Computed values

HSE06 ΔSCF on r2SCAN+rVV10 geometries run on AlN(0001) slab with three F adatoms per four first-layer Al atoms, surface Al atom (bonded to 3 N, and to S of the adsorbate; 1.7 Å below the adsorbate-free surface's top heavy atom) beside intact adsorbed H2S, adsorbate coverage of 1.00 per nm² (remark: its lab check passed, but had no case like this; the slab has an unscreened polarization field; the slab's own field lowers the top's lines by roughly 0.55 eV against the substrate's; its calibration, in a metal, may not carry over; a bond of the surface opens) finished: core-level Al 2p3/2 binding energy (from the vacuum level of the adsorbate-free surface, calibrated to one measured line) = 80.21 eV